DFT results

Cu1 Pd4 Se8 (space group F-43m) by r2SCAN → average QTAIM atomic volume of Cu 15.8 Å3, average QTAIM atomic volume of Pd 15.5 Å3, average QTAIM atomic volume of Se 25.6 Å3